First-principles data

- substitutional nitrogen impurity (N_O) in low-density (5.53 g cm⁻³) amorphous InGaZnO$_{4}$, parent site O, CN = 3: Zn (1.96 Å), In (2.05 Å), In (2.07 Å): HSE06 (relaxed in HSE06) (remark: a learned potential made the glass; not checked against measurements, and a related check on crystals missed; one site in one model; includes a lasting rearrangement of the glass) transition level below conduction band (+1/0) 1.58 eV, transition level above valence band (+1/-1) 1.32 eV, transition level above valence band (+1/0) 0.83 eV
- amorphous indium gallium zinc oxide (In:Ga:Zn = 2:3:1 in atomic ratio) with interstitial oxygen, site of a peroxide dumbbell at defect charge 0, one O lying 1.97 Å from Ga and 2.33 and 2.58 Å from two In, its partner 2.29 and 2.43 Å from two In: DD-PBE0 (remark: a learned potential made the glass; not checked against measurements, and a related check on crystals missed; one site in one model) transition level below conduction band (0/-2) 1.70 eV, transition level above valence band (0/-2) 2.14 eV
- O interstitial in amorphous In-Ga-O (In:Ga = 1:2), peroxide site, bond lengths at q = 0: O(1)–Ga 1.95 Å, O(1)–In 2.36 Å, O(2)–Ga 1.91 Å, O(2)–In 2.17 Å: HISS (remark: a learned potential made the glass; not checked against measurements, and a related check on crystals missed; a single hole may be bound too weakly; one site in one model; includes a lasting rearrangement of the glass) transition level below conduction band (0/-1) 1.59 eV, transition level below conduction band (-1/-2) 1.94 eV, transition level above valence band (0/-1) 2.19 eV, transition level above valence band (-1/-2) 1.84 eV
- nitrogen-on-oxygen substitutional defect in amorphous indium-gallium-zinc oxide (In:Ga:Zn molar ratio of 1:1:4), on O site, pre-defect bond distances to Ga/Zn/In = 1.83/1.98/2.05 Å: DD-PBE0 (remark: a learned potential made the glass; not checked against measurements, and a related check on crystals missed; a single hole may be bound too weakly; one site in one model) transition level below conduction band (+1/0) 1.00 eV, transition level below conduction band (0/-1) 0.80 eV, transition level above valence band (+1/0) 2.17 eV, transition level above valence band (0/-1) 2.37 eV
- N on O's site in amorphous In-Ga-Zn oxide (In:Ga:Zn = 3:1:2), mean over sites: DD-PBE0 (remark: a learned potential made the glass; not checked against measurements, and a related check on crystals missed; a single hole may be bound too weakly) transition level below conduction band (+1/0) 0.86 eV, transition level below conduction band (0/-1) 0.91 eV, transition level above valence band (+1/0) 2.10 eV, transition level above valence band (0/-1) 2.05 eV
- oxygen vacancy in 2:1:1 amorphous In-Ga-Zn oxide (In:Ga:Zn cation ratio), average over sites: HSE06 (relaxed in HSE06) (remark: a learned potential made the glass; not checked against measurements; the RPA puts such levels lower in energy; some of its traps are shallow in r2SCAN, and may ionise in a larger cell) transition level below conduction band (+2/0) -0.23 eV, transition level below conduction band (+2/0, after any downhill hop at each charge) -0.39 eV, transition level below conduction band (+2/0, with both charges kept at one site) 0.03 eV
- nitrogen-on-oxygen substitutional defect in amorphous indium-gallium-zinc oxide (In:Ga:Zn molar ratio of 4:1:1), in place of an O atom that had three In nearest neighbors at 2.04, 2.09 and 2.12 Å: r²SCAN (remark: a learned potential made the glass; not checked against measurements, and a related check on crystals missed; a single hole may be bound too weakly; one site in one model) transition level below conduction band (+1/0) 0.40 eV, transition level below conduction band (0/-1) -0.04 eV, transition level above valence band (+1/0) 0.86 eV, transition level above valence band (0/-1) 1.30 eV
- missing oxygen atom in amorphous In-Ga oxide with an In-to-Ga atomic ratio of 2:1, model 5 (180 atoms/cell): DD-PBE0 (remark: a learned potential made the glass; not checked against measurements; corrected for the glass's own relaxation) transition level below conduction band (+2/0, between each charge's most stable site) -0.17 eV
- substitutional N on the O site in amorphous In-Zn-O (In:Zn = 5:1), at an O site originally bonded to Zn at 2.04 Å, In at 2.27 Å, In at 2.32 Å, In at 2.43 Å, In at 2.53 Å: r²SCAN (remark: a learned potential made the glass; not checked against measurements, and a related check on crystals missed; the RPA puts such levels lower in energy; one site in one model) transition level below conduction band (+1/-1) 0.17 eV
- single H trapped at an O vacancy in amorphous In–Ga–O with an In:Ga cation ratio of 3:1, average over sites: DD-PBE0 (remark: a learned potential made the glass; not checked against measurements; leaves out sites that trap nothing, so probably too deep for the whole film; some of its traps are shallow in r2SCAN, and may ionise in a larger cell) transition level below conduction band (+1/-1) -0.64 eV, transition level below conduction band (+1/-1, after any downhill hop at each charge) -0.88 eV
- nitrogen-on-oxygen substitutional defect in amorphous indium-gallium-zinc oxide (In:Ga:Zn molar ratio of 1:4:1), on O site, pre-defect bond distances to Ga/Zn/In = 1.91/1.92/2.44 Å: HISS (remark: a learned potential made the glass; not checked against measurements, and a related check on crystals missed; one site in one model) transition level below conduction band (+1/-1) 1.44 eV, transition level above valence band (+1/-1) 2.63 eV
- interstitial O in amorphous In-Zn oxide (In:Zn = 2:1), at a site where it rests at charge 0 as a peroxide ion, with O bonded to Zn at 1.96 Å, In at 2.20 Å, In at 2.56 Å, and O bonded to Zn at 2.03 Å, In at 2.23 Å: HISS (remark: a learned potential made the glass; not checked against measurements, and a related check on crystals missed; one site in one model) transition level below conduction band (0/-2) 0.85 eV, transition level above valence band (0/-2) 1.84 eV
- interstitial O in amorphous In-Ga-Zn oxide (In:Ga:Zn = 1:3:2), at a site where it rests at charge 0 as a peroxide ion, with O bonded to Zn at 1.98 Å, Zn at 2.07 Å, and O bonded to Ga at 1.85 Å, Ga at 2.13 Å: HSE06 (relaxed in HSE06) (remark: a learned potential made the glass; not checked against measurements, and a related check on crystals missed; the RPA puts such levels lower in energy; one site in one model; includes a lasting rearrangement of the glass) transition level below conduction band (0/-2) 1.18 eV
- an interstitial O2 molecule in amorphous In-Ga-Zn oxide (In:Ga:Zn = 1:3:6), at a site beside a void where it rests at charge 0 as a triplet O2 molecule, with O bonded to no metal, and O bonded to no metal: DD-PBE0 (remark: a learned potential made the glass; not checked against measurements, and a related check on crystals missed; one site in one model) transition level below conduction band (0/-1) 1.56 eV
- interstitial O in amorphous Ga-Zn oxide (Ga:Zn = 1:5), at a site where it rests at charge 0 as a peroxide ion, with O bonded to Zn at 1.93 Å, Zn at 1.95 Å, and O bonded to Zn at 1.95 Å, Ga at 1.98 Å: DD-PBE0 (remark: a learned potential made the glass; not checked against measurements, and a related check on crystals missed; a single hole may be bound too weakly; one site in one model) transition level below conduction band (0/-1) 0.85 eV, transition level below conduction band (-1/-2) 2.14 eV, transition level above valence band (0/-1) 2.73 eV, transition level above valence band (-1/-2) 1.45 eV
- N on O's site in amorphous In-Ga-Zn oxide (In:Ga:Zn = 1:1:2), at an O site originally bonded to Zn at 1.97 Å, In at 2.12 Å, In at 2.17 Å, In at 2.30 Å: HSE (remark: a learned potential made the glass; not checked against measurements, and a related check on crystals missed; a single hole may be bound too weakly; one site in one model) transition level below conduction band (+1/0) 0.82 eV, transition level below conduction band (0/-1) 1.13 eV, transition level above valence band (+1/0) 1.64 eV, transition level above valence band (0/-1) 1.33 eV